| crystal | symmetry | method | magnetic moment [Bohr magnetons per atom] |
|---|---|---|---|
| CaGaGe | P-6m2 | r2SCAN | 0.00 |